First-principles data

r2SCAN+rVV10 gives C5H6O3 (P212121) a formation energy of -0.50 eV/atom.
r2SCAN+rVV10 predicts that CsZr2Br9 (P2/c) has a formation energy of -1.71 eV/atom.
DFT-r2SCAN predicts that Zr6Co2Cu (Immm) has a formation energy of -0.10 eV/atom.
DFT-r2SCAN predicts that NbZn2 (Fd-3m) has a formation energy of -0.23 eV/atom.